formula	space group	theory	formation energy [eV/atom]
technetium antimonide TcSb	No. 62	DFT-r2SCAN	0.1
lithium cerium iridium silicide LiCeIrSi₂	No. 129	DFT-r2SCAN	-0.8
InBa₂O₃Br	No. 194	DFT-r2SCAN	-2.4
Fe₂Ag₇O₂Cl₉	No. 71	r2SCAN+U+rVV10	-0.8